Simulation summary

formula	symmetry	functional	remark	enthalpy of formation [eV per atom]
monoclinic Pd3IrSi4	Pm, #6	r²SCAN	doubtful: it includes the strain energy of another functional's geometry	-0.59
tetragonal Ti5PbBa4O15	P4/mmm, #123	rSCAN	doubtful: it includes the strain energy of another functional's geometry	-3.23
Y3ScGa2N6	Pmmm	PBEsol	-	-1.16
trigonal ReSSe	P-3m1, #164	vdW-DF-cx	-	-0.35